DFT results

According to r2SCAN+rVV10, LiSeBr4 (P-1) has a mh at 6° to the (100) plane normal of 0.18 m_0, a mh* at 7° from [01−1] of 1.7 m_0 and a mh* at 10° from [011] of 2.8 m_0.
According to r2SCAN meta-GGA, trigonal AcTl3As2O6 (P-3m1) has a hole effective mass in the ab plane of 2.6 m_0 and a c-axis hole effective mass of 0.59 m_0.
At the r2SCAN+rVV10 level, tetragonal AlCd2NaSe4 (I-42m) shows a hole effective mass in the ab plane of 1.1 m_0 and a c-axis hole effective mass of 0.62 m_0.
At the r2SCAN+rVV10 level, monoclinic ZnMgTe2 (Cm) shows a hole effective mass along the b axis of 0.76 m_0, a hole effective mass mh* at 8° from [001] of 1.2 m_0 and a mh at 8° to the (100) plane normal of 1.4 m_0.
At the r2SCAN+rVV10 level, Cs3KAu2H6 (P-3m1) shows a hole effective mass in the ab plane of 0.85 m_0 and a c-axis hole effective mass of 1.2 m_0.
At the r2SCAN+rVV10 level, rhombohedral CaTl3K3Br8 (R-3m) shows a hole effective mass in the ab plane of 2.3 m_0 and a c-axis hole effective mass of 0.64 m_0.
At the r2SCAN meta-GGA level, monoclinic PaCrS4 (C2/c) shows an out-of-plane hole effective mass (⊥ ab) of 1.9 m_0, a hole effective mass along the b axis of 2.3 m_0 and an a-axis hole mass mh,a of 2.6 m_0.
According to r2SCAN meta-GGA, tetragonal Er2P3N7 (P-421m) has a hole effective mass in the ab plane of 1.9 m_0 and a c-axis hole effective mass of 1.3 m_0.